First-principles data

* beta-silicon nitride, Fe atom occupying a Si lattice site (FeSi), charge 0, spin 2, about Cs symmetry, nucleus: N with 3 Si at 1.73 to 1.74 Å, 4.45 Å from the atom with the most spin: r²SCAN on HSE06 geometries (remark: the ground state is unsure) ¹⁴N nuclear quadrupole coupling constant -2.09 MHz, spin density integrated over the atom's Voronoi cell -0.020 electrons